a single Ir adatom on Cu(110) under 1.5% of biaxial compression was studied in transition-state theory on PBEsol with r2SCAN+rVV10's prefactor (remark: not checked against measurements; the adatom is metastable, as it's lower once it enters or rearranges the surface), where its single-path hopping rate in the second most favourable direction at 25 °C equals 2.1e-33 s⁻¹, its single-path hopping rate in the second most favourable direction at 100 °C equals 2.6e-24 s⁻¹, its single-path hopping rate in the second most favourable direction at 250 °C equals 6.2e-14 s⁻¹ and its single-path hopping rate in the second most favourable direction at 400 °C equals 3.5e-08 s⁻¹.